Ca4AuCu (space group I422), -2% biaxial strain in the (001) plane by PBEsol (remark: without LO-TO splitting) → highest optical phonon frequency at Γ 205 cm-1